Task: estimate the r²SCAN result for ZrInSeS (R3m).
Answer: unit-cell edge length a 3.656 Å, c-axis length 25.64 Å, density ρ 5.323 g cm⁻³ and average nearest-neighbor distance ⟨dNN⟩ 2.796 Å

Task: estimate the r²SCAN result for SnSi3 (Pmma) (-3% uniaxial strain along [001]).
Answer: unit-cell edge length a 4.026 Å, length of lattice vector b 4.087 Å, c-axis length 11.18 Å, density ρ 3.663 g cm⁻³, average nearest-neighbor distance ⟨dNN⟩ 2.421 Å and minimum first-shell coordination distance d_min of Si 2.380 Å

Q: What does r²SCAN give for NbRh2Al3 (P4/mmm)?
A: The unit-cell edge length a is 2.949 Å, the c-axis length is 9.905 Å, the density ρ is 7.320 g cm⁻³, the average nearest-neighbor distance ⟨dNN⟩ is 2.612 Å, the minimum first-shell coordination distance d_min of Al is 2.560 Å and the distance from aluminum to the furthest atom in its first coordination sphere is 2.998 Å.

Task: estimate the r²SCAN result for Ta4GaAlC2 (P-6m2).
Answer: unit-cell edge length a 3.088 Å, c-axis length 13.77 Å, density ρ 12.34 g cm⁻³ and average nearest-neighbor distance ⟨dNN⟩ 2.339 Å

Q: What does r²SCAN give for Ni2PtPd (P4/mmm)?
A: The unit-cell edge length a is 3.829 Å, the c-axis length is 3.548 Å, the density ρ is 13.37 g cm⁻³ and the average nearest-neighbor distance ⟨dNN⟩ is 2.610 Å.

Task: estimate the HSE06 result for BaAl2SiSe6 (P1) (-1.2% biaxial strain in the (010) plane).
Answer: unit-cell edge length a 6.393 Å, length of lattice vector b 6.606 Å, c-axis length 6.656 Å, density ρ 4.343 g cm⁻³, average nearest-neighbor distance ⟨dNN⟩ 2.423 Å and minimum first-shell coordination distance d_min of Ba 3.452 Å

Task: estimate the r²SCAN result for ordered Mg0.25Cd0.75Te (I-42m).
Answer: unit-cell edge length a 6.533 Å, c-axis length 13.06 Å, density ρ 5.194 g cm⁻³ and average nearest-neighbor distance ⟨dNN⟩ 2.811 Å

Task: estimate the r²SCAN+D3(BJ) result for ordered Zr0.5Ti0.5SeTe (P3m1) (+0.5% uniaxial strain parallel to [11-20]).
Answer: unit-cell edge length a 3.776 Å, c-axis length 12.87 Å, density ρ 5.753 g cm⁻³, average nearest-neighbor distance ⟨dNN⟩ 2.687 Å, minimum first-shell coordination distance d_min of Te 2.806 Å and distance from tellurium to the furthest atom in its first coordination sphere 2.895 Å